First-principles data

alpha-Al2O3 in R-3c, interstitial Ir, net spin 0 μB at charge +1 and 1 μB at charge 0 | HSE (remark: one charge is never the lowest (negative U); such values missed their lab check) | Franck–Condon relaxation energy in charge state +1 after a vertical transition from charge state 0: 2.09 eV | SHR in charge state +1, from the geometry of charge state 0: 63 | 1D effective phonon energy ħΩ, charge +1, +1/0 CCD: 28 meV | Franck–Condon relaxation energy in charge state 0 after a vertical transition from charge state +1: 2.10 eV | SHR in charge state 0, from the geometry of charge state +1: 73 | 1D effective phonon energy ħΩ, charge 0, +1/0 CCD: 25 meV
elemental silicon, complex formed by substitutional silver and the hydrogen interstitial (Ag(Si)–Hᵢ), net spin 1 μB at charge +1 and 2 μB at charge 0 | HISS (remark: the spin is unsure; such values missed their lab check) | Franck–Condon relaxation energy in charge state +1 after a vertical transition from charge state 0: 0.12 eV | SHR in charge state +1, from the geometry of charge state 0: 8.2 | 1D effective phonon energy ħΩ, charge +1, +1/0 CCD: 15 meV | Franck–Condon relaxation energy in charge state 0 after a vertical transition from charge state +1: 0.12 eV | SHR in charge state 0, from the geometry of charge state +1: 8.3 | 1D effective phonon energy ħΩ, charge 0, +1/0 CCD: 15 meV
monoclinic hafnium dioxide, carbon interstitial (Cᵢ), net spin 0 μB at charge +4 and 1 μB at charge +3, in a metastable form at charge +3 | HSE (remark: one charge is never the lowest (negative U); such values missed their lab check) | Franck–Condon relaxation energy in charge state +4 after a vertical transition from charge state +3: 1.25 eV | SHR in charge state +4, from the geometry of charge state +3: 38 | 1D effective phonon energy ħΩ, charge +4, +4/+3 CCD: 28 meV | 1D effective phonon energy ħΩ, charge +3, +4/+3 CCD: 27 meV
gallium(III) nitride, iridium interstitial (Irᵢ), net spin 0 μB at charge +1 and 1 μB at charge 0 | r²SCAN (remark: a lower electronic state was found; such values missed their lab check) | Franck–Condon relaxation energy in charge state +1 after a vertical transition from charge state 0: 1.15 eV | SHR in charge state +1, from the geometry of charge state 0: 60 | 1D effective phonon energy ħΩ, charge +1, +1/0 CCD: 17 meV | Franck–Condon relaxation energy in charge state 0 after a vertical transition from charge state +1: 0.85 eV | SHR in charge state 0, from the geometry of charge state +1: 42 | 1D effective phonon energy ħΩ, charge 0, +1/0 CCD: 17 meV
4H-carborundum in P6₃mc, native carbon interstitial (Cᵢ), net spin 0 μB at charge +2 and 1 μB at charge +1 | r²SCAN (remark: such values missed their lab check) | Franck–Condon relaxation energy in charge state +2 after a vertical transition from charge state +1: 0.48 eV | SHR in charge state +2, from the geometry of charge state +1: 7.5 | 1D effective phonon energy ħΩ, charge +2, +2/+1 CCD: 58 meV | Franck–Condon relaxation energy in charge state +1 after a vertical transition from charge state +2: 0.46 eV | SHR in charge state +1, from the geometry of charge state +2: 6.9 | 1D effective phonon energy ħΩ, charge +1, +2/+1 CCD: 60 meV
beta-Si3N4 in P63/m, B on Si's site next to interstitial H, net spin 1 μB at charge -1 and 0 μB at charge -2, in a metastable form at charge -2 | HSE (remark: one charge is never the lowest (negative U); it has rearranged away from the named sites; the pair isn't bound at some charges; such values missed their lab check) | Franck–Condon relaxation energy in charge state -1 after a vertical transition from charge state -2: 2.08 eV | Franck–Condon relaxation energy in charge state -2 after a vertical transition from charge state -1: 1.71 eV
alpha-quartz SiO2 in P3221, Os on Si's site, net spin 0 μB at charge 0 and 1 μB at charge -1, in a metastable form at charge -1 | HSE (remark: the spin is unsure; a lower electronic state was found; such values missed their lab check) | Franck–Condon relaxation energy in charge state 0 after a vertical transition from charge state -1: 1.89 eV | SHR in charge state 0, from the geometry of charge state -1: 82 | 1D effective phonon energy ħΩ, charge 0, 0/-1 CCD: 20 meV | Franck–Condon relaxation energy in charge state -1 after a vertical transition from charge state 0: 1.58 eV | SHR in charge state -1, from the geometry of charge state 0: 52 | 1D effective phonon energy ħΩ, charge -1, 0/-1 CCD: 25 meV
InGaZnO4 in P2/m, N on O's site next to a vacancy of O, with its cations ordered, on the O site with 2 Ga + 2 Zn neighbours at a mean 2.03 Å and the O site with 3 In + 1 Zn neighbours at a mean 2.12 Å, net spin 1 μB at charge +2 and 0 μB at charge +1, in a metastable form at charge +1 | DD-r2SCAN (remark: the pair isn't bound at some charges; such values missed their lab check) | Franck–Condon relaxation energy in charge state +2 after a vertical transition from charge state +1: 1.19 eV | SHR in charge state +2, from the geometry of charge state +1: 48 | 1D effective phonon energy ħΩ, charge +2, +2/+1 CCD: 21 meV | Franck–Condon relaxation energy in charge state +1 after a vertical transition from charge state +2: 1.11 eV | SHR in charge state +1, from the geometry of charge state +2: 43 | 1D effective phonon energy ħΩ, charge +1, +2/+1 CCD: 22 meV
m-zirconium oxide, hydrogen interstitial (Hᵢ), net spin 1 μB at charge 0 and 0 μB at charge -1, in a metastable form at charge -1 | DD-r2SCAN (remark: one charge is never the lowest (negative U); a lower electronic state was found; such values missed their lab check) | Franck–Condon relaxation energy in charge state 0 after a vertical transition from charge state -1: 0.72 eV | SHR in charge state 0, from the geometry of charge state -1: 15 | 1D effective phonon energy ħΩ, charge 0, 0/-1 CCD: 37 meV | Franck–Condon relaxation energy in charge state -1 after a vertical transition from charge state 0: 0.51 eV | SHR in charge state -1, from the geometry of charge state 0: 10 | 1D effective phonon energy ħΩ, charge -1, 0/-1 CCD: 35 meV